First-principles data

| Compound | Space group | Method | Remark | Result |
|---|---|---|---|---|
| Sn$_{2}$GeSi | P$\bar{4}$m2 | PET-OMAD-S (machine-learned potential) | - | E$_{f}$ 0.09 eV per atom |
| PtIrBa$_{2}$O$_{6}$ | Fm$\bar{3}$m | SCAN | not the ground state; doubtful: a missing or small moment may come from starting with too little spin, or none | total magnetic moment per atom 0.00 μB per atom |